{"compound": "Hf3SnO8", "space_group": "I-42m", "method": "GGA-PBEsol", "remark": "doubtful: the cell and its end members may not have kept one structure", "energy of mixing from HfO2 and SnO2 in the P42/nmc structure [meV/atom]": -11.15}
{"compound": "tetragonal SnHfO4", "space_group": "I41/a, #88", "method": "r2SCAN+rVV10", "remark": "doubtful: the cell and its end members may not have kept one structure", "energy of mixing from HfO2 and SnO2 in the P42/nmc structure [meV/atom]": -24.75}